Q: What does r2SCAN give for a Ga atom (neighbours O at 1.85, 1.86, 1.86 and 1.93 Å; nearest metal In at 3.05 Å; 2.41 Å from the defect) at an O vacancy (charge +2; the missing O was bonded to 1 In and 2 Ga; nearest metals Ga at 2.1 Å, In at 2.2 Å, Ga at 2.4 Å, Zn at 3.0 Å and Ga at 3.0 Å) in amorphous InGaZnO4 (cooled at 270 K/ps) (remark: not checked against measurements; a learned potential made the glass; includes a lasting rearrangement of the glass; without the cell's charged background, about 0.2 eV higher per unit of positive charge; with the core hole its sign may differ)?
A: The initial-state Ga 1s binding-energy shift (relative to its element's mean in the defect-free film) is 0.52 eV and the initial-state Ga 1s binding-energy shift (relative to the same atom without the defect) is 0.26 eV.